Calculated properties

MoH2Cl2⁻(g) → MoHCl2(g) + H⁻(g) by ωB97M-V//ωB97X-D3(BJ) (remark: not checked against measurements) => fragmentation energy at 0 K 4.18 eV
gas-phase dissociation Si(OMe)3(OAc)⁺ → Si(OMe)3⁺ + OAc by ωB97M-V//ωB97X-D3(BJ) (remark: not checked against measurements) => fragmentation energy at 0 K 2.15 eV
gas-phase dissociation InMe3(CO)⁺ → InMe3 + CO⁺ by ωB97M-V//ωB97X-D3(BJ) (remark: not checked against measurements) => fragmentation energy at 0 K 6.48 eV
anion fragmentation (SiCl2(NH2)2⁻ → SiCl2(NH2) + NH2⁻, gas phase) by ωB97M-V//ωB97X-D3(BJ) (remark: not checked against measurements; the ion is at best metastable) => fragmentation energy at 0 K 3.94 eV
gas-phase dissociation GeEtCl⁺ → GeEt + Cl⁺ by ωB97M-V//ωB97X-D3(BJ) (remark: not checked against measurements) => fragmentation energy at 0 K 8.70 eV
HfHCl2⁺ → Cl⁺ + HfHCl in the gas phase by ωB97M-V//ωB97X-D3(BJ) (remark: not checked against measurements; spin-contaminated) => fragmentation energy at 0 K 10.72 eV
gas-phase Hf-atom loss from the Hf(NCO)⁺ cation to form NCO⁺ by ωB97M-V//ωB97X-D3(BJ) (remark: not checked against measurements; spin-contaminated; an atom's spin-orbit lowering may be too small) => fragmentation energy at 0 K 10.20 eV
splitting of a free, rearranged MoOBr4⁺ ion into neutral MoOBr3 and a singly charged bromine cation by ωB97M-V//ωB97X-D3(BJ) (remark: not checked against measurements) => fragmentation energy at 0 K 3.55 eV